Fe1 I1 Na1 O6 in P312 by DFT-r2SCAN => field gradient Vzz (Na) -0.55 ×10²¹ V/m², field gradient's asymmetry (Na) 0.42, quadrupole coupling size (Na) 1.39 MHz, highest NQR line (Na) 0.716 MHz, field gradient Vzz (Fe) -13.0 ×10²¹ V/m², field gradient's asymmetry (Fe) 0.63
As1 Cs1 Na1 Tl1 in Imm2 by DFT-HSE06 => calculated band gap 0.5 eV
As2 O7 Sn1 in P2₁/c by DFT-r2SCAN => volume 14 Å³ per atom
Cu1 Ga2 Pt1 Sr1 in P4/nmm by DFT-r2SCAN => states at Fermi level with spin-orbit coupling 0.42 per eV per atom
Pd1 Si1 Sr2 in Amm2 by DFT-r2SCAN => mean Bader charge (Sr) 1.31 e, mean Bader charge (Pd) -1.53 e, mean Bader charge (Si) -1.09 e
Au2 Er7 Te2 in C2/m by DFT-r2SCAN => net spin moment without 4f moments (with spin-orbit coupling) 1.06 μB per formula unit
Al1 Pd5 Zn2 in Pbam by DFT-r2SCAN => reflectance (450 nm) 58 %, reflectance (550 nm) 62 %, reflectance (633 nm) 66 %, reflectance (650 nm) 67 %
Fe2 Ni3 in C2/m by DFT-r2SCAN => states at the Fermi level per eV per atom of its element (Fe 3d) 0.58, states at the Fermi level per eV per atom of its element (Ni 3d) 0.55
Ni2FeGa in P4/mmm by DFT-r2SCAN => electrons per atom (filled shells, Ga 4p) 2.7, band centre from the Fermi level (filled shells, Ga 4p) -4.43 eV
Cu4 In1 Tb1 in F4̄3m by DFT-r2SCAN => bulk modulus 116 GPa
Al1 Ba2 In1 O5 in P6₃/mmc by DFT-r2SCAN => mean Bader basin volume (Ba) 25.3 Å³, mean Bader basin volume (In) 11.0 Å³, mean Bader basin volume (Al) 3.4 Å³, mean Bader basin volume (O) 15.8 Å³
MgHfZr2 in P4/mmm by DFT-r2SCAN => states at the Fermi level 0.96 per eV per atom